DFT results

[RPBE//r²SCAN+rVV10] bulk ZrF4 in C2/c, etch reaction ZrF4(s) + 4 Hhfac(g) → Zr(hfac)4(g) + 4 HF(g) (remark: only r2SCAN+rVV10 has a lab check's verdict): overall reaction energy per atom removed = 1.78 eV
[r²SCAN+rVV10] α-AlF3(01-12), five-coordinated site, reaction Al* + 3 F* + 3 CH4(g) → Al vacancy + Al(CH3)3(g) + 3 HF(g) at a top Al atom (originally bonded to 5 F), 1.92 nm² surface cell (remark: this method missed its lab check on which materials etch): overall reaction energy per atom removed = 11.67 eV